Within HSE06//r²SCAN+rVV10, the removal of one surface atom as ZnBr2(g) on initially bare wurtzite ZnO(10-10), after adsorbing 3.0 HBr per nm² (1.34 nm² cell) (remark: not checked against measurements; an upper bound) is found to have a lowest removal energy found among the sites, with any ligands supplied by the surface of 3.21 eV. Within HSE06//r²SCAN+rVV10, the removal of one surface atom as SiBr3(g) on initially bare Si0.5Ge0.5(100), with buckled dimers (p(2×2)), after adsorbing 13.1 Br per nm² (1.23 nm² cell) (remark: not checked against measurements; a rebuilt layer, which a real surface needn't reach; an upper bound; one random arrangement of the alloy) is found to have a lowest removal energy found among the sites, with any ligands supplied by the surface of 1.95 eV. The removal of one surface atom as GeF(g) on originally adsorbate-free Ge(100) with buckled dimer rows in p(2×2) order, with 6.3 F nm⁻² added by adsorption (1.28 nm² cell) was studied in RPBE//r²SCAN+rVV10 (remark: not checked against measurements; an upper bound), where its lowest removal energy found among the sites, with any ligands supplied by the surface equals 3.06 eV. Within RPBE//r²SCAN+rVV10, the removal of one surface atom as H2O(g) on surface-hydroxylated m-ZrO₂(1̄11) having 4.5 bridging hydroxyls (OH) per nm² and then taking up 1.5 HCl/nm² (1.33 nm² cell) (remark: not checked against measurements; a rebuilt layer, which a real surface needn't reach; an upper bound) is found to have a lowest removal energy found among the sites, with any ligands supplied by the surface of 0.74 eV. The removal of one surface atom as H2O(g) on α-Al₂O₃(0001) (initially bare) at a coverage of 10.2 HBr/nm² (1.37 nm² cell) was studied in rev-vdW-DF2//r²SCAN+rVV10 (remark: not checked against measurements; a rebuilt layer, which a real surface needn't reach; an upper bound), where its lowest removal energy found among the sites, with any ligands supplied by the surface equals 0.81 eV. The removal of one surface atom as HfF4(g) on HF-exposed a-HfO₂ (initially 6.7 OH/nm²), HF uptake 5.0 nm⁻² (1.20 nm² cell) was studied in RPBE//r²SCAN+rVV10 (remark: not checked against measurements; a rebuilt layer, which a real surface needn't reach; an upper bound; one patch of a glass that a learned potential made), where its lowest removal energy found among the sites, with any ligands supplied by the surface equals 1.53 eV. The removal of one surface atom as H2O(g) on rearranged form of amorphous InGaZnO4 with OH, after adsorbing 6.9 HCl per nm² (1.16 nm² cell) was studied in RPBE//r²SCAN+rVV10 (remark: not checked against measurements; a rebuilt layer, which a real surface needn't reach; an upper bound; one patch of a glass that a learned potential made), where its lowest removal energy found among the sites, with any ligands supplied by the surface equals 0.55 eV. Within r²SCAN+rVV10, the removal of one surface atom as MoBr4(g) on initially bare Mo(110), after adsorbing 10.7 Br per nm² (0.84 nm² cell) (remark: not checked against measurements; an upper bound) is found to have a lowest removal energy found among the sites, with any ligands supplied by the surface of 2.84 eV. The removal of one surface atom as NF3(g) on TiN(100), initially unterminated, after 1.4 N/nm² were exchanged for 3 F each (0.71 nm² cell) was studied in r²SCAN+rVV10 (remark: not checked against measurements; an upper bound), where its lowest removal energy found among the sites, with any ligands supplied by the surface equals 16.38 eV. The removal of one surface atom as SCl2(g) on single-layer MoS₂ after substitution of 8.6 S/nm² by Cl (1.40 nm² cell) was studied in HSE06//r²SCAN+rVV10 (remark: not checked against measurements; a rebuilt layer, which a real surface needn't reach; an upper bound), where its lowest removal energy found among the sites, with any ligands supplied by the surface equals 7.26 eV. Within r²SCAN+rVV10, the removal of one surface atom as InCl3(g) on HCl/hydroxylated In₂O₃(111) (bixbyite, 3.4 HCl per nm² adsorbed on a surface with 3.4 bridging OH per nm²) (1.78 nm² cell) (remark: not checked against measurements; a rebuilt layer, which a real surface needn't reach; an upper bound) is found to have a lowest removal energy found among the sites, with any ligands supplied by the surface of 4.37 eV. Within rev-vdW-DF2//r²SCAN+rVV10, the removal of one surface atom as CuO(g) on O-covered Cu(111) at a coverage of 27.3 O atoms/nm², starting from the clean surface (0.66 nm² cell) (remark: not checked against measurements; a rebuilt layer, which a real surface needn't reach; an upper bound; its electronic state is in doubt) is found to have a lowest removal energy found among the sites, with any ligands supplied by the surface of 5.23 eV.